DFT results

Within DFT-r2SCAN, wurtzite AlN doped with Y (8.33% of all cation sites), with the dopants restricted to alternating c-planes (stress-free, Al44Y4N48 cell) (remark: the same calculation in r2SCAN+rVV10 missed its lab check) is found to have an ε∞ (E ⊥ c) of 4.46 and an electronic contribution-only relative permittivity ε∞,33, 3 ∥ c of 4.57. Within r2SCAN+rVV10, w-AlN:In with In at 33.3% of cation sites ((0001) film at -3% biaxial strain, one quasi-random Al32In16N48 cell) (remark: this method missed its lab check) is found to have an ε∞ (E ⊥ c) of 4.91 and an electronic contribution-only relative permittivity ε∞,33, 3 ∥ c of 5.26. Within DFT (LDA), (Sr, Ge)-codoped w-AlN with Sr on 8.33% and Ge on 8.33% of cation sites (stress-free, one quasi-random Al40Sr4Ge4N48 cell) (remark: the same calculation in r2SCAN+rVV10 missed its lab check) is found to have an ε∞ (E ⊥ c) of 4.89 and an electronic contribution-only relative permittivity ε∞,33, 3 ∥ c of 5.06. Within DFT-HSE06, wurtzite ZnO with uncompensated vacancies on 4.17% of the O sites (stress-free, Zn48O46 cell) (remark: the same calculation in r2SCAN+rVV10 missed its lab check) is found to have an ε∞ (E ⊥ c) of 3.97 and an electronic contribution-only relative permittivity ε∞,33, 3 ∥ c of 4.04. Within r2SCAN+rVV10, wurtzite AlN with Be on 6.25% of the cation sites and compensating vacancies on 2.08% of the N sites (stress-free, one quasi-random Al45Be3N47 cell) (remark: this method missed its lab check) is found to have an ε∞ (E ⊥ c) of 4.23 and an electronic contribution-only relative permittivity ε∞,33, 3 ∥ c of 4.45. Within r2SCAN+rVV10, w-AlN:Sc with Sc at 16.7% of cation sites ((0001) film at +2% biaxial strain, one quasi-random Al40Sc8N48 cell) (remark: this method missed its lab check) is found to have an ε∞ (E ⊥ c) of 4.64 and an electronic contribution-only relative permittivity ε∞,33, 3 ∥ c of 4.85. Hf,C-codoped wurtzite AlN with 8.33% of the cation sites occupied by Hf and 8.33% of the anion sites by C (stress-free, one quasi-random Al44Hf4C4N44 cell) was studied in DFT-r2SCAN (remark: the same calculation in r2SCAN+rVV10 missed its lab check), where its ε∞ (E ⊥ c) equals 4.66 and its electronic contribution-only relative permittivity ε∞,33, 3 ∥ c equals 5.00. w-ZnO:Ca with Ca at 8.33% of cation sites ((0001) film at +3% biaxial strain, one quasi-random Zn44Ca4O48 cell) was studied in DFT-r2SCAN (remark: the same calculation in r2SCAN+rVV10 missed its lab check), where its ε∞ (E ⊥ c) equals 4.23 and its electronic contribution-only relative permittivity ε∞,33, 3 ∥ c equals 4.20. Within DFT-HSE06, (Mg, Nb)-codoped w-GaN with Mg on 16.7% and Nb on 8.33% of cation sites (stress-free, one quasi-random Ga36Mg8Nb4N48 cell) (remark: the same calculation in r2SCAN+rVV10 missed its lab check) is found to have an ε∞ (E ⊥ c) of 5.27 and an electronic contribution-only relative permittivity ε∞,33, 3 ∥ c of 5.40. Within DFT-r2SCAN, wurtzite GaN with In on 16.7% of the cation sites ((0001) film at +3% biaxial strain, one quasi-random Ga40In8N48 cell) (remark: the same calculation in r2SCAN+rVV10 missed its lab check) is found to have an ε∞ (E ⊥ c) of 6.06 and an electronic contribution-only relative permittivity ε∞,33, 3 ∥ c of 6.01. Within r2SCAN+rVV10, (Li, Hf)-codoped w-GaN with Li on 2.08% and Hf on 4.17% of cation sites (stress-free, one quasi-random Ga45Hf2LiN48 cell) (remark: this method missed its lab check) is found to have an ε∞ (E ⊥ c) of 5.47 and an electronic contribution-only relative permittivity ε∞,33, 3 ∥ c of 5.65. Within DFT-PBEsol, w-Ga0.75Sc0.25N:Y with Y at 12.5% of cation sites (stress-free, one quasi-random Ga30Sc12Y6N48 cell) (remark: the same calculation in r2SCAN+rVV10 missed its lab check) is found to have an ε∞ (E ⊥ c) of 6.40 and an electronic contribution-only relative permittivity ε∞,33, 3 ∥ c of 6.63. (Zn, Si)-codoped w-GaN with Zn on 8.33% and Si on 8.33% of cation sites ((0001) film at 0% biaxial strain, one quasi-random Ga40Zn4Si4N48 cell) was studied in DFT-PBEsol (remark: the same calculation in r2SCAN+rVV10 missed its lab check), where its ε∞ (E ⊥ c) equals 5.83 and its electronic contribution-only relative permittivity ε∞,33, 3 ∥ c equals 6.05. w-GaN with Mg at 18.8% of the metal sites and charge-balancing vacancies at 6.25% of the N sites (stress-free, one quasi-random Ga39Mg9N45 cell) was studied in DFT (LDA) (remark: the same calculation in r2SCAN+rVV10 missed its lab check), where its ε∞ (E ⊥ c) equals 6.30 and its electronic contribution-only relative permittivity ε∞,33, 3 ∥ c equals 6.41. (Zn, Ti)-codoped w-AlN with Zn on 16.7% and Ti on 16.7% of cation sites ((0001) film at +3% biaxial strain, one quasi-random Al32Zn8Ti8N48 cell) was studied in DFT (LDA) (remark: the same calculation in r2SCAN+rVV10 missed its lab check), where its ε∞ (E ⊥ c) equals 5.82 and its electronic contribution-only relative permittivity ε∞,33, 3 ∥ c equals 6.26. wurtzite GaN with a Sc cation site fraction of 33.3% and every dopant column along c fully occupied (stress-free, Ga32Sc16N48 cell) was studied in DFT-r2SCAN (remark: the same calculation in r2SCAN+rVV10 missed its lab check), where its ε∞ (E ⊥ c) equals 5.76 and its electronic contribution-only relative permittivity ε∞,33, 3 ∥ c equals 5.83. wurtzite AlN with B on 8.33% of the cation sites ((0001) film at 0% biaxial strain, one quasi-random Al44B4N48 cell) was studied in DFT-PBEsol (remark: the same calculation in r2SCAN+rVV10 missed its lab check), where its ε∞ (E ⊥ c) equals 4.62 and its electronic contribution-only relative permittivity ε∞,33, 3 ∥ c equals 4.84. Within DFT-r2SCAN, w-ZnO:Mg with Mg at 50% of cation sites ((0001) film at +1% biaxial strain, one quasi-random Zn24Mg24O48 cell) (remark: the same calculation in r2SCAN+rVV10 missed its lab check) is found to have an ε∞ (E ⊥ c) of 3.39 and an electronic contribution-only relative permittivity ε∞,33, 3 ∥ c of 3.45. w-Al0.75Sc0.25N with Zn at 6.25% of the metal sites and charge-balancing vacancies at 2.08% of the N sites (stress-free, one quasi-random Al33Sc12Zn3N47 cell) was studied in r2SCAN+rVV10 (remark: this method missed its lab check), where its ε∞ (E ⊥ c) equals 4.92 and its electronic contribution-only relative permittivity ε∞,33, 3 ∥ c equals 5.17. w-AlN:La with La at 8.33% of cation sites ((0001) film at +2% biaxial strain, one quasi-random Al44La4N48 cell) was studied in DFT (LDA) (remark: the same calculation in r2SCAN+rVV10 missed its lab check), where its ε∞ (E ⊥ c) equals 5.06 and its electronic contribution-only relative permittivity ε∞,33, 3 ∥ c equals 5.19. Within DFT-PBEsol, (Ca, Hf)-codoped w-AlN with Ca on 16.7% and Hf on 16.7% of cation sites (stress-free, one quasi-random Al32Ca8Hf8N48 cell) (remark: the same calculation in r2SCAN+rVV10 missed its lab check) is found to have an ε∞ (E ⊥ c) of 5.42 and an electronic contribution-only relative permittivity ε∞,33, 3 ∥ c of 5.64. Within DFT-r2SCAN, (Na, Ga)-codoped w-ZnO with Na on 4.17% and Ga on 4.17% of cation sites (stress-free, one quasi-random Zn44Na2Ga2O48 cell) (remark: the same calculation in r2SCAN+rVV10 missed its lab check) is found to have an ε∞ (E ⊥ c) of 4.23 and an electronic contribution-only relative permittivity ε∞,33, 3 ∥ c of 4.28. Within DFT-PBEsol, w-Al0.75Sc0.25N:La with La at 16.7% of cation sites ((0001) film at +1% biaxial strain, one quasi-random Al28Sc12La8N48 cell) (remark: the same calculation in r2SCAN+rVV10 missed its lab check) is found to have an ε∞ (E ⊥ c) of 6.25 and an electronic contribution-only relative permittivity ε∞,33, 3 ∥ c of 6.41. anion-substituted wurtzite Al0.67Sc0.33N with 2.08 C and 2.08 O atoms per 100 anion sites (stress-free, one quasi-random Al32Sc16CN46O cell) was studied in r2SCAN+rVV10 (remark: this method missed its lab check), where its ε∞ (E ⊥ c) equals 5.00 and its electronic contribution-only relative permittivity ε∞,33, 3 ∥ c equals 5.30.